With r2SCAN on r2SCAN+rVV10 geometries, we obtain for a t-HfO2 (001) slab in vacuum (P42/nmc, 6 cation layers) (indexed on a 3.6 × 3.6 × 5.2 Å cell, with 3 H2O taken up on each face per 25 Å² cell) (remark: not checked against measurements; the film left that phase as it relaxed, and what it became depends on the search) a surface excess energy per unit area relative to the parent crystal and gaseous H2O at 0 K, averaged over both sides of -0.812 J/m^2 and an E − E_ref (ref.: bulk monoclinic P21/c with isolated H2O at 0 K) of -67.1 meV per cation.
Calculations on a free-standing (011) film of 8 cation layers cut from polar orthorhombic (Pca21) Hf0.5Zr0.5O2 (polar axis c, Hf and Zr in alternate planes, with 3 HCl taken up on each face per 37 Å² cell) with PBEsol on r2SCAN+rVV10 geometries (remark: not checked against measurements; includes the effect of the field from its faces' net charge; it may have no barrier to the lower form; only metastable) yield a surface excess energy per unit area relative to the parent crystal and gaseous HCl at 0 K, averaged over both sides of 0.004 J/m^2 and an E − E_ref (ref.: bulk monoclinic P21/c with isolated HCl at 0 K) of 56.3 meV per cation.
Calculations on a Pca2_1 ZrO2 (111) slab in vacuum (5 cation layers) (polar axis c, at -3% biaxial strain, bare, faces named by its polarization as cut) with one-shot HSE06 on r2SCAN+rVV10 orbitals and geometries (remark: not checked against measurements; the film left that phase as it relaxed, and what it became depends on the search) yield a surface excess energy per unit area, averaged over both sides and referenced to the equally strained crystal of 0.927 J/m^2 and an energy difference ΔE relative to the undeformed monoclinic (P21/c) bulk crystal of 385.7 meV per cation.